La2Tl5Sn3 [Cmmm, #65] was studied in r²SCAN, where its enthalpy of formation equals -0.38 eV/atom.
Within r2SCAN+U, KCuCr2O4 [P-3m1, #164] is found to have an enthalpy of formation of -1.94 eV/atom.
Within HSE06+D3, Bi4Te3S3 [R3m, #160] is found to have an enthalpy of formation of -0.33 eV/atom.
Within r2SCAN+rVV10, orthorhombic Sb2Se3 is found to have an enthalpy of formation of -0.29 eV/atom. As measured, it has a formation enthalpy of -127.7 kJ/mol (298 K).
Mo3Sb7 [Im-3m] was studied in r²SCAN, where its enthalpy of formation equals 0.00 eV/atom.
Within r²SCAN, Tb3ScS6 [Ia-3, #206] is found to have an enthalpy of formation of -2.34 eV/atom.
Within r2SCAN+rVV10, CaSiN2 [I-42d, #122] is found to have an enthalpy of formation of -1.50 eV/atom.
AuGaO2 [R-3m, #166] was studied in HSE06+D3, where its enthalpy of formation equals -1.22 eV/atom.
Within r²SCAN, Mg4ZnO5 [I4/m, #87] is found to have an enthalpy of formation of -2.69 eV/atom.
Within r²SCAN, BaSnF6 [R-3, #148] is found to have an enthalpy of formation of -3.37 eV/atom.
Within r2SCAN0, CsCl-type CaO is found to have an enthalpy of formation of -2.73 eV/atom. In the lab, CaO (cubic, Fm-3m) shows a formation enthalpy of -3.291 eV/atom (298 K).
Hf5InB8Bi [P3m1, #156] was studied in r²SCAN, where its enthalpy of formation equals -0.86 eV/atom.